{"compound": "Ti2CSn MAX phase", "method": "WC", "mean density of states in a window of roughly ±0.2 eV centred on E_F [states/eV per atom]": 0.459}
{"compound": "WMoS3Te", "space_group": "P3m1", "system": "+3% biaxial strain in the (0001) plane", "method": "PET-OMat-S+D3(BJ) (machine-learned potential)", "min. optical phonon freq. at Γ (imag. as negative) [cm⁻¹]": 30.15}
{"compound": "MoK3F6", "space_group": "#225", "system": "pressure: 10 GPa", "method": "HSE06@PBE", "largest local spin magnetic moment μ_spin [μ_B]": 2.429}
{"compound": "MnCs2Te2", "space_group": "#72", "method": "r2SCAN", "remark": "doubtful", "reciprocal of the direction-averaged inverse hole effective mass [m₀]": 1.627}
{"compound": "SnCoCuAg", "space_group": "#216", "system": "pressure: 2.5 GPa", "method": "r2SCAN", "remark": "doubtful", "largest local spin magnetic moment μ_spin [μ_B]": 1.610}
{"compound": "MoW2", "space_group": "#139", "method": "PBE", "mean density of states in a window of roughly ±0.2 eV centred on E_F [states/eV per atom]": 0.509, "average v_F [10⁵ m/s]": 7.350}
{"compound": "AlYN2", "space_group": "#123", "system": "in the ScAlN2 lattice", "method": "PBEsol", "⟨d_NN⟩ [angstrom]": 2.147, "average distance from the Y site to its 6 nearest neighbors [angstrom]": 2.151}
{"compound": "Cu2Ni", "space_group": "#225", "method": "SevenNet-l3i5 (machine-learned potential)", "formation energy per atom [eV atom⁻¹]": 0.38}
{"compound": "Sn2Ge2SeTe3", "space_group": "Cm", "system": "-1.6% uniaxial strain along [001]", "method": "HSE06@PBE", "calculated direct band gap [eV]": 0.669}
{"compound": "Al10WNb", "space_group": "#149", "system": "ε_biax = +1% in the (0001) plane", "method": "LAK", "calculated energy band gap [eV]": 0.00}
{"compound": "Al2FeF9", "space_group": "#164", "system": "ε_biax = +1% in the (0001) plane", "method": "PBE", "cell volume per atom [Å³/atom]": 13.3}
{"compound": "Mo3TiN4", "space_group": "#164", "method": "PBE", "ρ [g/cc]": 8.151, "⟨d_NN⟩ [angstrom]": 2.159, "unit-cell edge length a [angstrom]": 2.858, "unit cell dimension c [angstrom]": 11.28, "average distance from the Ti site to its 6 nearest neighbors [angstrom]": 2.175}